{"formula": "CdMoTeO6", "sg": "P-421m", "xc": "r2SCAN0", "theoretical band-gap energy [eV]": 5.44, "measured": "band gap 3.59 eV (tetragonal)"}